{"compound": "Ta₉Zn₂Pd₂₅", "space_group": "Immm", "system": "mid pair", "method": "rev-vdW-DF2", "density of states within about 0.4 eV of the Fermi level [states/eV per atom]": 0.442}
{"compound": "NbReS4", "space_group": "P-1", "system": "Ta substituting for Nb, 1 in 6", "method": "r²SCAN+rVV10+SOC", "remark": "doubtful: it includes the strain energy of another functional's geometry", "substitution energy [eV]": -0.08}
{"compound": "Sc₃Hf₃MnTeSe", "space_group": "P6̄", "method": "DFT-PBEsol", "volume [Å³ per atom]": 19.6}
{"compound": "SmPt2Ge2", "space_group": "P4/nmm", "system": "(100) surface, 4.3 Å film", "method": "DFT-PBEsol", "magnetic moment [μB per atom]": 1.15}
{"compound": "IrNiO₄", "space_group": "I4₁md", "method": "DFT-r2SCAN", "remark": "doubtful", "bulk modulus [GPa]": 226}
{"compound": "TiSn3NbS10", "space_group": "P3m1", "system": "neutral S vacancy (site 8 of 10), 45-atom cell, from the pure elements", "method": "DFT-r2SCAN", "remark": "doubtful: it includes the strain energy of another functional's geometry", "formation energy [eV]": 1.95}
{"compound": "Na6AsBi", "space_group": "P-6m2", "system": "(11-20) surface, 13.1 Å film", "method": "HISS", "electron affinity [eV]": 3.23}
{"compound": "CaIrSn", "space_group": "P-62m", "method": "MACE-MPA-0 (machine-learned potential)", "volume [Å³ per atom]": 21.8}
{"compound": "NbFeGe(010) slab", "space_group": "Pnma", "system": "film 3.8 angstroms in thickness", "method": "HSE12s", "remark": "doubtful: the cells may be in different spin or electronic states, so their differences needn't come from the stated change", "work function [eV]": 4.57}
{"compound": "TaCo₂Ni", "space_group": "R3̄m", "method": "PBEsol+DMFT", "largest lasting moment of a d shell in the paramagnet [μB]": 0.223, "largest instantaneous moment of a d shell [μB]": 1.435, "mass enhancement of the quasiparticles": 1.475}
{"compound": "ordered In₀.₇₅Ga₀.₂₅Sb", "space_group": "C2", "system": "neutral interstitial Sb (Sbᵢ), 24-atom simulation cell, with respect to the elemental phases", "method": "OFR2", "remark": "doubtful: it includes the strain energy of another functional's geometry", "formation energy [eV]": 0.71}
{"compound": "Li₂TiF₆", "space_group": "P3̄1m", "method": "DFT-PBEsol", "static dielectric constant": 10.7}
{"compound": "NbV₄Pt₅", "space_group": "P4/mmm", "method": "HISS", "calculated band gap [eV]": 0.00}
{"compound": "La₃Au₃Zn₈", "space_group": "P1̄", "system": "neutral Zn-on-La antisite defect (Zn_La) (17-fold site), cell size N_atoms = 28", "method": "DFT-PBEsol", "density of states within about 0.4 eV of the Fermi level [states/eV per atom]": 0.487}
{"compound": "ordered Rb₀.₅Li₀.₅Cl", "space_group": "Cmcm", "system": "neutral Rb vacancy (V_Rb), cell size N_atoms = 48", "method": "DFT-r2SCAN", "remark": "doubtful", "net spin moment of the cell [μB]": 0.991}
{"compound": "Pd₆Cu₂Ge", "space_group": "P6̄2m", "system": "neutral Pd vacancy (V_Pd) (12-fold site), 27-atom simulation cell, with respect to the elemental phases", "method": "MACE-MPA-0 (machine-learned potential)", "formation energy [eV]": 1.11}
{"compound": "ZrTaSi", "system": "film, in (001) orientation,, thickness ≈ 7 Å, indices referred to the ordered cell, Ti substituted for the outermost Zr", "method": "DFT (LDA)", "density of states within about 0.2 eV of the Fermi level [states/eV per atom]": 0.752}
{"compound": "CsHSe", "space_group": "R3m", "method": "DFT (LDA)", "remark": "doubtful: it relaxed to a cell whose proportions differ from the given one's by over 8%", "lowest optical phonon at the zone centre (negative if imaginary) [cm⁻¹]": 64.30}
{"compound": "Zr₂PtPd₅", "space_group": "Pbam", "system": "neutral Zr vacancy (V_Zr), 32-atom simulation cell, with respect to the elemental phases", "method": "DFT-r2SCAN", "formation energy [eV]": 3.33}
{"compound": "Cd₈Zn₈SeO₁₅", "space_group": "R3m", "method": "r²SCAN+D3(BJ)-ATM", "largest spin moment on one atom [μB]": 0.004}
{"compound": "Mo₂CSi", "space_group": "P6̄m2", "method": "DFT-HSE06", "remark": "doubtful: it includes the strain energy of another functional's geometry", "formation energy [eV per atom]": -0.09}
{"compound": "Mg4Rh2SnGe", "space_group": "P-6m2", "system": "(11-20) surface, 6.6 Å film", "method": "DFT-r2SCAN", "work function [eV]": 4.12}
{"compound": "GaB₇In₄P₈As₄", "space_group": "Fmm2", "method": "DFT-r2SCAN", "mean distance from B to its 4 nearest neighbours [Å]": 2.090}
{"compound": "antifluorite Rb₂O(110) slab", "system": "film 19.0 angstroms in thickness", "method": "DFT (LDA)", "electron affinity [eV]": 0.61}
{"compound": "gamma-ZrH(101) slab", "system": "film 8.1 angstroms in thickness", "method": "DFT-r2SCAN", "distance between the film's outermost nuclei [Å]": 7.060, "shortest distance between two atoms [Å]": 1.987}
{"compound": "ScCuAgAl₃", "space_group": "P6₃/mmc", "method": "revTPSS", "density of states within about 0.4 eV of the Fermi level [states/eV per atom]": 0.313}
{"compound": "Y₂Pt₂In₃(100) slab", "space_group": "C2/m", "system": "film 9.5 angstroms in thickness", "method": "MVS", "work function [eV]": 3.77}
{"compound": "RhAg₂F₈(100) slab", "space_group": "C2/m", "system": "film 4.8 angstroms in thickness", "method": "DFT-HSE06", "calculated band gap [eV]": 0.00}
{"compound": "Ga₇AlTe₄Se₄", "space_group": "P3m1", "system": "neutral Ga vacancy (V_Ga) (site 3 of 7), 48-atom simulation cell, with respect to the elemental phases", "method": "DFT-r2SCAN", "remark": "doubtful: it includes the strain energy of another functional's geometry", "formation energy [eV]": 1.80}
{"compound": "MgBeCd₂Te₄(010) slab", "space_group": "Cm", "system": "film 4.4 angstroms in thickness", "method": "DFT-HSE06", "electron affinity [eV]": 2.88}
{"compound": "IrNiCu2", "space_group": "P4mm", "system": "(110) surface, 5.5 Å film", "method": "DFT (LDA)", "remark": "doubtful: it includes the strain energy of another functional's geometry", "surface energy [J/m²]": 3.03}
{"compound": "Ni₄InSb(110) slab", "space_group": "Cmcm", "system": "film 10.9 angstroms in thickness", "method": "DFT-r2SCAN", "surface energy [J/m²]": 1.54}